[DFT (r2SCAN)] V3B7 (P6/m), (41-52) surface: work function φ = 4.53 eV
[DFT (r2SCAN)] LaPt2Si2 (I4/mmm), (112) surface: work function φ = 3.97 eV
[DFT (r2SCAN)] C14 Ta2Ni3Si, (10-12) surface: work function φ = 4.08 eV
[DFT (r2SCAN)] LaNiSn2 (Cmcm), (110) surface, no spin: work function φ = 3.29 eV
[DFT (r2SCAN)] MnNiAs (Pnma), (101) surface: work function φ = 4.08 eV
[DFT (r2SCAN)] W2IrAl2 (I4/mmm), (110) surface: work function φ = 5.03 eV
[DFT (r2SCAN)] MgTiB4 (Pmmm), (031) surface: work function φ = 4.05 eV
[DFT (r2SCAN)] zirconium monosilicide (ZrSi) (I41/amd), (114) surface: work function φ = 3.69 eV
[DFT (PBEsol)] KCu4Te2S (P4/mmm), (103) surface: work function φ = 4.03 eV
[DFT (r2SCAN)] ditantalum nitride (Ta2N) (P42/mnm), (310) surface: work function φ = 4.36 eV
[r2SCAN+rVV10] YGe3 (Cmcm), (111) surface: work function φ = 3.78 eV
[r2SCAN+D4] platinum diphosphide (PtP2) (R-3m), (10-17) surface: work function φ = 5.44 eV
[DFT (r2SCAN)] Ti2Be3Ge (P63/mmc), (10-12) surface: work function φ = 3.68 eV
[DFT (r2SCAN)] ZrCu (P4/nmm), (102) surface: work function φ = 3.96 eV
[DFT (r2SCAN)] Nb3C (Pmmn), (031) surface: work function φ = 3.82 eV
[DFT (r2SCAN)] B2 HfPt (Pm-3m), (100) surface: work function φ = 4.53 eV
[DFT (PBEsol)] TiPt4Zn2Al (P4/mmm), (113) surface: work function φ = 4.60 eV
[DFT (r2SCAN)] TaMo3 (P4/nmm), (104) surface: work function φ = 4.54 eV
[r2SCAN+rVV10] InSb2O6 (P-31m), (0001) surface: work function φ = 4.76 eV
[DFT (r2SCAN)] FeCoGe2 (P21), (101) surface: work function φ = 4.82 eV
[DFT (r2SCAN)] ditungsten boride (W2B) (I4/mcm), (112) surface: work function φ = 4.20 eV
[DFT (r2SCAN)] Os2TiAl (P4/mmm), (101) surface: work function φ = 4.50 eV
[r2SCAN+rVV10] Sr14Ge11N6 (Pmmn), (001) surface, alternate slab termination: work function φ = 3.02 eV
[DFT (PBEsol)] HoCoSi (Pnma), (201) surface, no spin: work function φ = 3.68 eV
[DFT (r2SCAN)] Ni3Sn (P63/mmc), (21-30) surface, treated as non-magnetic: work function φ = 4.35 eV
[DFT (r2SCAN)] Li2MgAg (Fm-3m), (310) surface: work function φ = 3.31 eV
[DFT (r2SCAN)] KZn2Sb2 (I4/mmm), (001) surface: work function φ = 1.80 eV
[DFT (r2SCAN)] Y6Sc7Te14 (R-3), (3-1-24) surface: work function φ = 3.04 eV
[DFT (r2SCAN)] LiNiRhSb (P4/nmm), (112) surface, no spin: work function φ = 4.10 eV
[DFT (r2SCAN)] MgHf2ZrN4 (I4/mmm), (100) surface: work function φ = 1.95 eV
[DFT (r2SCAN)] Mo3B2 (P4/mbm), (111) surface: work function φ = 4.78 eV
[DFT (PBEsol)] LiYSi (P63/mmc), (11-28) surface: work function φ = 3.06 eV